DFT results

- Fe2Co3Ni2 (R3m), (11-20) surface, 3.7 Å film: DFT (PBEsol) surface energy σ 2.76 J/m²
- Ir₅Rh₄(1 0 0) surface (I4/mmm, no. 139), 16.1 Å film: PET-MAD-S 1.6 (machine-learned potential) surface energy σ 2.62 J/m²